crystal & space group & theory & distance from cobalt to the closest atom in its first coordination shell [Å] & maximum first-shell bond length around cobalt [Å] \\
\hline
As2 Co1 & P2$_{1}$/c, No. 14 & r2SCAN meta-GGA & 2.300 & 2.398 \\
Ag1 Co1 Te4 & P2/m, No. 10 & r2SCAN meta-GGA & 2.552 & 2.602 \\